Crystal  System  Functional  Remark  Reaction energy (final less initial state) [eV]
near-interface trivalent silicon (two Si back bonds, one O back bond), SiO2 on Si(001)  1.2 Å into the Si from interface 1, total charge 0, reaction: Si• + HF → Si-F + H  r²SCAN  one path at one site in one model; the released atom ends up bonded, not free; not checked against measurements  -1.07
2Si+1Al-backed N dangling-bond trap near Si3N4 on polar-face Al0.25Ga0.75N  1.2 Å into the amorphous Si3N4 from interface 1, the metal face, (0001), of Al0.25Ga0.75N against Si3N4, total charge 0, reaction: N-H + H′2 → N-H′ + HH′  r²SCAN  one path at one site in one model; an end point may not be fully relaxed; the path dips below its end; not checked against measurements  0.00
a regular O atom near the interface of amorphous Al2O3 on amorphous In3GaZn2O8  3.9 Å into the amorphous In3GaZn2O8 from interface 1, total charge +1, reaction: O-H → H on another O, sought towards the channel's middle  HSE06  one path at one site in one model; may include a change elsewhere in the stack; the products have a lower arrangement; not checked against measurements  0.29
a Ge dangling bond (backed by two Ge and one O) near the interface of GeO2 on Ge(001)  0.9 Å into the Ge from interface 1, total charge 0, reaction: Ge-H + H2O → Ge-OH + H2  r2SCAN+rVV10  one path at one site in one model; an end point may not be fully relaxed; the path dips below its start; the products have a lower arrangement; not checked against measurements  0.36
a regular Zn-O bond near the interface of amorphous HfO2 on amorphous In3GaZn2O8  0.9 Å into the amorphous HfO2 from interface 1, total charge 0, reaction: among the atoms of Zn-O + HF, a step that breaks O-H and Hf-O and forms Zn-O, O-Hf and O-H  HISS  one path at one site in one model; not checked against measurements  -0.63
regular indium-oxygen bond near the interface of amorphous HfO2 on amorphous InGaZn4O7  0.7 Å into the amorphous InGaZn4O7 from interface 2, total charge 0, reaction: among the atoms of In-O + H2O, a step that breaks Zn-O, O-Hf, Hf-O, Hf-O and O-H and forms In-O, Zn-O, Hf-O and O-H  r2SCAN+rVV10  one path at one site in one model; not checked against measurements  0.01
O vacancy near the interface of HfO2/SiO2 on the (001) surface of Si  0.3 Å into the Si from interface 1, the upper (001) face of Si against SiO2, total charge 0, reaction: among the atoms of Si-Si + HCl, a step that breaks Si-Si, Hf-Cl and O-H and forms Si-H, Si-Cl and Si-H  r2SCAN+rVV10  one path at one site in one model; an end point may not be fully relaxed; the path dips below its end; not checked against measurements  1.08
an As dangling bond (backed by one As, one Ga and one In) near the interface of Al2O3 on As-terminated In0.5Ga0.5As(001)  1.4 Å into the In0.5Ga0.5As from interface 2, the lower As-terminated (001) face of In0.5Ga0.5As against Al2O3, total charge 0, reaction: among the atoms of As• + H2O, a step that breaks O-H and forms As-H  HSE06  one path at one site in one model; the reactants have a lower arrangement; not checked against measurements  -0.07
regular hafnium-oxygen bond near the interface of amorphous HfO2 on amorphous InGa3Zn2O8  3.0 Å into the amorphous HfO2 from interface 1, total charge 0, reaction: Hf-O + H2 → Hf-H + H-O  RPBE  one path at one site in one model; the reactants have a lower arrangement; the products have a lower arrangement; not checked against measurements  0.17
an O vacancy near the interface of amorphous Al2O3 on amorphous SiO2  6.1 Å into the amorphous SiO2 from interface 1, total charge 0, reaction: among the atoms of Si-Si + H2, a step that breaks H-H and forms Si-H and Si-H  HISS  one path at one site in one model; may include a change elsewhere in the stack; not checked against measurements  -3.25
•C≡Si_3 centre near the polar-face 4H-SiC/SiO2 interface  0.8 Å into the 4H-SiC from interface 2, the C face, (000-1), of 4H-SiC against SiO2, total charge 0, reaction: C• + H2 → C-H + H  HISS  one path at one site in one model; the H2 is bound to the site; the released atom ends up bonded, not free; the same calculation in HSE06 missed its lab check  -1.10
regular silicon-oxygen bond near the interface of amorphous La2O3 on amorphous SiO2  2.7 Å into the amorphous SiO2 from interface 1, total charge 0, reaction: Si-O + a free H atom → Si• + H-O  LC-ωPBE  one path at one site in one model; an end point may not be fully relaxed; may include a change elsewhere in the stack; the path dips below its end; not checked against measurements  -0.18
Si2=N• dangling bond near the Si3N4/Si(001) interface  0.0 Å into the Si from interface 2, total charge +1, reaction: among the atoms of N-H + H in a bond of the channel, a step that breaks Si-H and Si-H and forms Si-Si and N-H  HSE06  one path at one site in one model; the reactants have a lower arrangement; this method missed its lab check  -1.78
ordinary Si-Si bond close to the interface of SiO2 with Si0.5Ge0.5(001) coherently strained to Si  1.6 Å into the Si0.5Ge0.5 from interface 1, total charge 0, reaction: among the atoms of Si-Si + H2O, a step that breaks Si-Si and O-H and forms Si-O, Si-H and Si-O  RPBE  one path at one site in one model; not checked against measurements  0.44
•N≡Ga3 center near the interface of Al2SiO5 on GaN(0001)  1.1 Å into the GaN from interface 2, the N face, (000-1), of GaN against Al2SiO5, total charge 0, reaction: among the atoms of N• + H2, a step that breaks N-H and forms N-H  r²SCAN  one path at one site in one model; not checked against measurements  0.00
Si DB (back bonds: 2 Ge, 1 Si) near the HfO2/SiO2/Si0.75Ge0.25(001) interface (Si0.75Ge0.25 pseudomorphic to Si)  0.6 Å into the Si0.75Ge0.25 from interface 4, the lower (001) face of Si0.75Ge0.25 against SiO2, total charge 0, reaction: Si• + HCl → Si-Cl + H  r2SCAN+rVV10  one path at one site in one model; the released atom ends up bonded, not free; not checked against measurements  -0.43
a Ga dangling bond (backed by three N) near the interface of Si3N4 on the polar faces of GaN  0.6 Å into the GaN from interface 1, the Ga face, (0001), of GaN against Si3N4, total charge 0, reaction: among the atoms of Ga-H + HF, a step that breaks Ga-H, Ga-F, Si-F and N-H and forms Ga-F and H-H  r²SCAN  one path at one site in one model; not checked against measurements  0.46
a regular Hf-O bond near the interface of orthorhombic Hf0.5Zr0.5O2(100) on amorphous SiO2  0.2 Å into the orthorhombic Hf0.5Zr0.5O2 from interface 1, total charge 0, reaction: among the atoms of Hf-O + H2O, a step that breaks Hf-O, O-Si and O-H and forms O-H  HISS  one path at one site in one model; not checked against measurements  0.29
an N dangling bond (backed by three Ga) near the interface of Al2O3 on GaN(0001)  1.1 Å into the GaN from interface 2, the N face, (000-1), of GaN against Al2O3, total charge 0, reaction: N• + H2 → N-H + H  RPBE  one path at one site in one model; the start was held apart, and is no minimum; the released atom ends up bonded, not free; not checked against measurements  -0.79
a Si dangling bond (backed by three C) near the interface of Al2O3 on 4H-SiC(0001)  0.8 Å into the 4H-SiC from interface 1, the Si face, (0001), of 4H-SiC against Al2O3, total charge 0, reaction: Si• + H2O → Si-OH + H  r2SCAN+rVV10  one path at one site in one model; an end point may not be fully relaxed; the path dips below its end; not checked against measurements  -0.50
•N≡Ga3 center near the interface of Al2O3 on Al0.25Ga0.75N(0001)  1.0 Å into the Al0.25Ga0.75N from interface 2, the N face, (000-1), of Al0.25Ga0.75N against Al2O3, total charge 0, reaction: N• + H2 → N-H + H  LC-ωPBE  one path at one site in one model; not checked against measurements  -0.65
regular indium-oxygen bond near the interface of amorphous SiO2 on amorphous InGaZnO4  1.8 Å into the amorphous InGaZnO4 from interface 1, total charge 0, reaction: among the atoms of In-O + HF, a step that breaks In-O, In-O, Zn-O, Zn-F, Zn-O and O-H and forms In-O, In-F, Zn-O, Zn-O and O-H  RPBE  one path at one site in one model; may include a change elsewhere in the stack; not checked against measurements  -0.21
a regular Si-O bond near the interface of monoclinic HfO2(001) on amorphous SiO2  0.6 Å into the amorphous SiO2 from interface 1, total charge 0, reaction: Si-O + H2 → Si-H + H-O  r²SCAN  one path at one site in one model; the bonds that change differ from those named; may include a change elsewhere in the stack; not checked against measurements  1.06
near-interface trivalent germanium (two Ge back bonds, one O back bond), Al2O3 on Ge(001)  0.3 Å into the Ge from interface 2, the lower (001) face of Ge against Al2O3, total charge 0, reaction: Ge• + H2 → Ge-H + H  HISS  one path at one site in one model; the released atom ends up bonded, not free; an end point may not be fully relaxed; the path dips below its start; not checked against measurements  0.14
near-interface Si dangling bond with one Si–Si and two Si–O back bonds in a stack of SiO2 on Si0.75Ge0.25(110) coherently strained to Si  1.4 Å into the amorphous SiO2 from interface 1, total charge 0, reaction: Si• + NH3 → Si-NH2 + H  LC-ωPBE  one path at one site in one model; the released atom ends up bonded, not free; an end point may not be fully relaxed; the path dips below its end; not checked against measurements  -0.38